First-principles data

At the HSE06@PBE level, Ga2InLuO6 (P-3m1, no. 164) shows a theoretical E_gap of 3.7 eV.
At the mBJ level, polar orthorhombic ZrO2 (+2% equibiaxial strain in (100), other strain components zero) shows a reciprocal of the direction-averaged inverse hole effective mass of 2.132 m_0.